Computed values

gas-phase reaction POCl3 + HF → POFCl2 + HCl by ωB97M(2)//PBE0-D3(BJ) (remark: not checked against measurements; the barrier from the reactants' complex may be much higher) → one-step barrier height in enthalpy at 298 K with respect to the free reactants 202.8 kJ/mol